Calculated properties

compound & space group & functional & theoretical band gap [eV] \\
\hline
K$_{2}$Fe$_{2}$Br$_{7}$ & P$\bar{1}$, No. 2 & HSE06 & 2.0 \\